rev-vdW-DF2 on r2SCAN+rVV10 geometries gives the reaction Si-O + H2 → Si-H + H-O of one molecule with one Si-O bond in amorphous SiOCN containing 11 atomic percent hydrogen (modeled as Si40O40N18C10H14) (at one 1.66 Å bond picked for a low product, with the attacked Si bonded to 2 O, 1 N and 1 C, and the leaving O to 2 Si at an angle of 172° to the bond) (remark: not checked against measurements; the glass is a bond-switching model) an insertion energy of the intact molecule from the gas phase to a site beside the bond in the empty glass of 0.08 eV.